First-principles data

Q: What does DFT (PBEsol) give for Ge2 Sn1 Te3 (Cm, No. 8)?
A: The volume per atom is 27.7 Å3/atom.

Task: estimate the DFT (PBEsol) result for Al incorporated on the Ga sublattice in As1 Ga1 (1 out of 16) (remark: doubtful).
Answer: energy of substitution -0.22 eV

Q: What does SCAN give for the (001) facet of rutile-type CaBr2 (slab thickness = 8.8 Å) (remark: doubtful: it includes the strain energy of another functional's geometry)?
A: The surface energy γ is 0.36 J m-2.

Q: What does RPBE give for scheelite-type HfSiO4 (I41/a, No. 88)?
A: The calculated smallest valence-to-conduction band gap at the same k-point is 5.005 eV.

Q: What does PBE+D3(BJ) give for the (10-10) surface of AuCu3Sn4 (P-3m1) (7.2 Å film)?
A: The work function φ is 4.09 eV.

Q: What does r²SCAN+D4 give for a neutral H monovacancy (site 1 of 2) in As1 Cu1 H2 O4 (Pna21, No. 33) (32 atoms per supercell, pure elements as reference) (remark: doubtful: it includes the strain energy of another functional's geometry)?
A: The formation enthalpy is 0.79 eV.

Q: What does PET-OMAD-S (machine-learned potential) give for Ag1 Au3 In1 (P3m1, No. 156)?
A: The lowest ω_opt(Γ) (< 0 if imaginary) is 57.59 cm⁻¹.

Task: estimate the PET-MAD-S 1.6 (machine-learned potential) result for Al3 Cu1 Pt1 (P3m1, No. 156).
Answer: ΔE_f -0.67 eV/atom